Simulation summary

C₈Si₄TaTi₃ in #160, at 6 gigapascals; HSE06; calculated VBM–CBM gap 0.00 eV